Simulation summary

compound & case & theory & remark & solution energy (taking up wurtzite BeO and giving off monoclinic HfO2) [eV per Be] & unsigned change in vacuum-level step relative to the undoped film [eV] \\
\hline
slab model of the tetragonal HfO₂ (101) surface (P42/nmc, free-standing, 6 cation layers) & Miller indices referred to a 3.6 × 3.6 × 5.2 Å cell, clean surfaces, 1 Be substituting for Hf and 1 O vacancy per 45 Å² cell, dopants in the central layers & LDA on r²SCAN+rVV10 geometries & not checked against measurements; the doped film is only metastable & 3.057 & 0.33 \\